Computed values

Within r2SCAN, CsCrOsO6 (cesium chromium osmium oxide) (space group P312) is found to have an average Cs Bader charge of 0.93 e, an average Cr Bader charge of 1.98 e, an average Os Bader charge of 2.81 e and an average O Bader charge of -0.95 e.
ScPt2Zn3 intermetallic (space group P6/mmm) was studied in r2SCAN, where its average Sc Bader charge equals 1.67 e, its average Pt Bader charge equals -1.17 e and its average Zn Bader charge equals 0.22 e.
K2TlCuBr5 (space group Cmc21) was studied in r2SCAN+U+rVV10, where its average K Bader charge equals 0.84 e, its average Tl Bader charge equals 0.83 e, its average Cu Bader charge equals 0.54 e and its average Br Bader charge equals -0.61 e.
Tl3Ca2NpSe6 (space group C2/m) was studied in r2SCAN+rVV10, where its average Tl Bader charge equals 0.57 e, its average Ca Bader charge equals 1.49 e, its average Np Bader charge equals 1.86 e and its average Se Bader charge equals -1.09 e.
La2HfPd9 intermetallic (space group P4/mmm) was studied in r2SCAN, where its average La Bader charge equals 1.45 e, its average Hf Bader charge equals 1.84 e and its average Pd Bader charge equals -0.53 e.
Within r2SCAN, SrCuZn3 intermetallic (space group Cmcm) is found to have an average Sr Bader charge of 1.38 e, an average Cu Bader charge of -0.60 e and an average Zn Bader charge of -0.26 e.
Within r2SCAN+rVV10, Ba6SbS2Cl3 (space group C2/m) is found to have an average Ba Bader charge of 1.30 e, an average Sb Bader charge of -1.89 e, an average S Bader charge of -1.55 e and an average Cl Bader charge of -0.94 e.
Within r2SCAN, Na2SrGeS4 (space group R3c) is found to have an average Na Bader charge of 0.86 e, an average Sr Bader charge of 1.58 e, an average Ge Bader charge of 1.42 e and an average S Bader charge of -1.18 e.
CuZn2Ga intermetallic (space group P4/mmm) was studied in r2SCAN, where its average Cu Bader charge equals -0.14 e, its average Zn Bader charge equals 0.08 e and its average Ga Bader charge equals -0.02 e.
Na3SiO3(OH)·H2O (space group P2_1/c) was studied in r2SCAN, where its average Na Bader charge equals 0.88 e, its average H Bader charge equals 0.62 e, its average Si Bader charge equals 3.29 e and its average O Bader charge equals -1.56 e.
Within r2SCAN+rVV10, ZnSnBiSb (space group R3m) is found to have an average Zn Bader charge of 0.25 e, an average Sn Bader charge of 0.32 e, an average Bi Bader charge of -0.26 e and an average Sb Bader charge of -0.32 e.
Y6Sn5 intermetallic (space group Ibam) was studied in r2SCAN, where its average Y Bader charge equals 1.54 e and its average Sn Bader charge equals -1.85 e.
Li2Mn3O7 (lithium manganese oxide) (space group P-1) was studied in r2SCAN+U, where its average Li Bader charge equals 0.91 e, its average Mn Bader charge equals 1.99 e and its average O Bader charge equals -1.11 e.
Ca7H12At2 (space group P-6) was studied in r2SCAN, where its average Ca Bader charge equals 1.49 e, its average H Bader charge equals -0.75 e and its average At Bader charge equals -0.74 e.
La3MnS6 (space group Cmc21) was studied in r2SCAN+rVV10, where its average La Bader charge equals 1.94 e, its average Mn Bader charge equals 1.26 e and its average S Bader charge equals -1.18 e.
Sr5Ag2In intermetallic (space group I4/mcm) was studied in r2SCAN, where its average Sr Bader charge equals 1.18 e, its average Ag Bader charge equals -1.61 e and its average In Bader charge equals -2.68 e.
Within r2SCAN, Y3MgAgAu2Ga2 (space group Amm2) is found to have an average Y Bader charge of 1.71 e, an average Mg Bader charge of 1.42 e, an average Ag Bader charge of -1.52 e, an average Au Bader charge of -2.10 e and an average Ga Bader charge of -0.42 e.
AsSeCl (space group P2_1/c) was studied in r2SCAN+rVV10, where its average As Bader charge equals 0.82 e, its average Se Bader charge equals -0.30 e and its average Cl Bader charge equals -0.51 e.
Within r2SCAN, CrIr4CuGa2 intermetallic (space group P4/mmm) is found to have an average Cr Bader charge of 1.13 e, an average Ir Bader charge of -0.78 e, an average Cu Bader charge of 0.33 e and an average Ga Bader charge of 0.83 e.
Within r2SCAN, Sc5Rh6Sn intermetallic (space group Immm) is found to have an average Sc Bader charge of 1.58 e, an average Rh Bader charge of -1.37 e and an average Sn Bader charge of 0.31 e.
Within r2SCAN, La3Au4Al4 (space group Immm) is found to have an average La Bader charge of 1.58 e, an average Au Bader charge of -2.45 e and an average Al Bader charge of 1.27 e.
NdCdGa intermetallic (space group P-62m) was studied in r2SCAN, where its average Nd Bader charge equals 1.36 e, its average Cd Bader charge equals -0.35 e and its average Ga Bader charge equals -1.02 e.
Within r2SCAN+U, Zn2FeSbO6 (space group P2_1/m) is found to have an average Zn Bader charge of 1.36 e, an average Fe Bader charge of 1.97 e, an average Sb Bader charge of 3.05 e and an average O Bader charge of -1.29 e.
Within r2SCAN+rVV10, Cs2OsO3 (space group P63/mmc) is found to have an average Cs Bader charge of 0.87 e, an average Os Bader charge of 1.44 e and an average O Bader charge of -1.06 e.